Computed values

| Compound | Space group | Case | Functional | Remark | Result |
|---|---|---|---|---|---|
| ZnSnTe2 | R-3m, No. 166 | superlattice with a 2 + 2 repeat | PET-OMat-S (machine-learned potential) | - | volume 28 Å³/atom |
| AuCu2 | Cmcm, No. 63 | - | BEEF-vdW | - | calculated band gap 0.0 eV |
| HfSSe | - | sheet, 180°-twisted bilayer, Se-on-Hf stacking | r2SCAN+D3(BJ) | doubtful | ionization energy 6.1 eV |
| TaNbFe2Ni4 | P4/mmm, No. 123 | superlattice with a 1 + 1 repeat | PET-OMat-S (machine-learned potential) | - | volume 12 Å³/atom |
| VMoMnGe | F-43m, No. 216 | - | DFT (PBEsol) | not the ground state; doubtful | net magnetic moment 0.2 μB/atom |
| MnCo2 | Fd-3m, No. 227 | - | DFT (r2SCAN) | - | density of states within about 0.4 eV of the Fermi level 0.752 states/eV per atom; spin polarisation near the Fermi level -62.67 %; largest spin moment on one atom 3.783 μB |
| TiV2MoN2 | Imm2, No. 44 | - | RPA@r2SCAN | - | formation energy -0.8 eV/atom |
| Zr6SnPb | P-6m2, No. 187 | superlattice with a 1 + 1 repeat | optB88-vdW | doubtful: it includes the strain energy of another functional's geometry | formation energy -0.2 eV/atom |